Task: estimate the DFT-PBEsol result for Ti2ZnB2 (Cmmm).
Answer: density 5.56 g/cm³, energy above competing phases -10 meV/atom and states at Fermi level 0.30 per eV per atom